Calculated properties

compound, system, functional, remark, log10(R_Rh(111)/R_HfO2) for uptake at 250 °C, log10(R_Rh(111)/R_HfO2) for uptake at 400 °C, log10(R_Rh(111)/R_HfO2) for uptake at 550 °C
clean (111) surface of rhodium in comparison with amorphous HfO2 bearing 6.7 OH per square nanometer, "initial uptake of MoO2Cl2 with no inhibitor, precursor pressure of 10 Pa", transition-state theory on r²SCAN+rVV10 (no better than guessing on published processes), "this method missed its lab check on sticking probabilities; first steps on ideal surfaces, not a film's selectivity; one patch of a glass that a learned potential made; this approach missed its lab check on selectivity; uptake on Rh(111) may be too high", 0.0, 0.0, 0.0